compound, theory, remark, distance from the center of the largest interstitial hole to the nearest nucleus [angstrom]
the asymmetric 33.6° grain boundary (-2 -13 5)/(-3 -3 2) (Σ33) in L12 Zr3Al, r2SCAN meta-GGA, a lower structure may exist; may depend on the cell's size, 2.48